DFT results

r²SCAN+U gives Rh2WO6 [P42/mnm] a clamped-ion dielectric permittivity ε(∞) of 10.46, a minimum optical vibrational frequency of 94 cm^-1, a maximum phonon frequency ω_max at Γ (with NAC) of 829 cm^-1, a largest principal refractive index of 3.36 and a largest principal component of the Born dynamical charge on tungsten of 9.80 e.
r2SCAN meta-GGA gives LiBa₃Nb₂O₅(BO₃)₂F [Amm2] a clamped-ion dielectric permittivity ε(∞) of 3.76, a frequency of the softest optical mode at the Brillouin-zone center of 51 cm^-1, a maximum phonon frequency ω_max at Γ (with NAC) of 1415 cm^-1, a lowest IR-active phonon frequency of 57 cm^-1 and a static birefringence of 8.49.
r2SCAN meta-GGA gives AlBO₃ [P6₃22] a clamped-ion dielectric permittivity ε(∞) of 3.10, a frequency of the softest optical mode at the Brillouin-zone center of 267 cm^-1 and a maximum phonon frequency ω_max at Γ (with NAC) of 1448 cm^-1.
HSE06, on the structure from r²SCAN gives Gd₃ScO₆ (gadolinium scandium oxide) [P2₁/c] a clamped-ion dielectric permittivity ε(∞) of 4.13.
r²SCANh predicts that GeNb2O6 [Cc] has a clamped-ion dielectric permittivity ε(∞) of 5.48, a frequency of the softest optical mode at the Brillouin-zone center of 88 cm^-1 and a maximum phonon frequency ω_max at Γ (with NAC) of 945 cm^-1.
PBE0 predicts that LuCdF₅ (lutetium cadmium fluoride) [P2₁/c] has a clamped-ion dielectric permittivity ε(∞) of 2.47, a frequency of the softest optical mode at the Brillouin-zone center of 51 cm^-1 and a maximum phonon frequency ω_max at Γ (with NAC) of 512 cm^-1.
r2SCAN meta-GGA gives Mg₈TiSn₇N₁₆ (magnesium titanium tin nitride) [P1] a clamped-ion dielectric permittivity ε(∞) of 5.46, a frequency of the softest optical mode at the Brillouin-zone center of 88 cm^-1 and a maximum phonon frequency ω_max at Γ (with NAC) of 743 cm^-1.
r²SCANh predicts that CdGa₁₈P₁₈S [P1] has a clamped-ion dielectric permittivity ε(∞) of 8.76, a frequency of the softest optical mode at the Brillouin-zone center of 71 cm^-1 and a maximum phonon frequency ω_max at Γ (with NAC) of 409 cm^-1.
r2SCAN meta-GGA gives KTiO(NO₃)₃ [P2₁] a clamped-ion dielectric permittivity ε(∞) of 2.70.
r2SCAN meta-GGA gives Li2Cd3Te4 [P-43m] a clamped-ion dielectric permittivity ε(∞) of 6.47.
HSE06 hybrid DFT gives KCu2ScB2S6 [P63/m] a clamped-ion dielectric permittivity ε(∞) of 4.58, a frequency of the softest optical mode at the Brillouin-zone center of 18 cm^-1 and a maximum phonon frequency ω_max at Γ (with NAC) of 886 cm^-1.
r2SCAN meta-GGA gives ordered Sc₀.₅Ga₀.₅N [Pmc2₁] a clamped-ion dielectric permittivity ε(∞) of 5.94, a frequency of the softest optical mode at the Brillouin-zone center of 117 cm^-1, a maximum phonon frequency ω_max at Γ (with NAC) of 749 cm^-1 and an average frequency ω_avg of the polar lattice vibrations of 461 cm^-1.